DFT results

| Crystal | Symmetry | Case | Theory | Remark | Slope of the migration barrier with tensile biaxial strain in the (001) plane [meV/%] | Slope of the migration barrier with tensile strain under uniaxial stress along [100] (minimum over orientations) [meV/%] | Slope of the migration barrier with tensile strain under uniaxial stress along [100] (maximum over orientations) [meV/%] |
|---|---|---|---|---|---|---|---|
| alpha-Al2O3 | R-3c | Pd migration by the interstitial mechanism, path: the lowest for long-range travel, charge +2 | r²SCAN | a change of spin could lower the barrier; the supercell may bias an open shell's anisotropy; not checked against measurements | -32 | -102 | 66 |